Simulation summary

At the HSE12 level, B4PAsSb2 (I-42m) (+3% biaxial strain in the (001) plane, other dimensions held) shows a theoretical E$_{g}$^dir of 1.531 eV.